Simulation summary

Formula & System & Method & Remark & Segregation energy relative to a substitutional site in bulk Cu (negative = favorable segregation) [eV] \\
\hline
Si segregated at the Σ5 (310)[001] symmetric tilt grain boundary in fcc Cu & solute at the most compressed Cu site of the GB, 1 atom per 0.81 nm² & DFT (r2SCAN) & this method missed its lab check & -0.35 \\